Computed values

Task: estimate the r²SCAN+rVV10 result for the reaction H2S(g) → SH* + H* (dissociative adsorption; SH goes to the Ga atom and H to the P atom) at two bonded surface atoms (bare Ga and bare P) on clean GaP(110) (1.25 nm² cell).
Answer: TS bond length of the new S-Ga bond 2.38 angstrom, TS bond length of the new H-P bond 1.65 angstrom, TS bond length of the scissile S-H bond 1.80 angstrom and lower bound on the magnitude of the TS imaginary frequency 890 1/cm